Computed values

Calculations on MoW3S8 (Imm2) (+2% equibiaxial strain in (010), other strain components zero) with PBE+D3(BJ) yield an average distance from each atom to its closest neighbor of 2.418 Å, a shortest bond length from Mo to its first coordination sphere of 2.416 Å and a first-shell Mo bond distance (max.) of 2.423 Å.
Calculations on GaS (Fm-3m) (on the lattice of GaSe) with GGA-PBE yield an average distance from each atom to its closest neighbor of 2.763 Å and a mean distance between the sulfur site and the 6 closest atoms of 2.763 Å.
With LDA, we obtain for AlCu (Pm-3m) (lattice fixed to that of RhAl) an average distance from each atom to its closest neighbor of 2.561 Å and a mean distance between the copper site and the 8 closest atoms of 2.561 Å.
Calculations on an isolated sheet of ZrTe2 (uniaxial ε = +1% along the shortest lattice translation) with GGA-PBE yield an average distance from each atom to its closest neighbor of 2.909 Å, a geometric thickness (center to center of the outermost atoms) of 3.589 Å, a shortest bond length from Te to its first coordination sphere of 2.909 Å, a first-shell Te bond distance (max.) of 2.915 Å and a lateral strain ε_lat (in-plane) of -0.146 %.